Q: What does HSE06 give for a sodium dopant on a boron site (NaB) in cubic boron monoarsenide (F-43m, no. 216)?
A: The distance from the Na atom to its nearest neighbour, B (charge -2) is 2.30 Å and the displacement of the Na atom from the lattice site (charge -2) is 1.72 Å.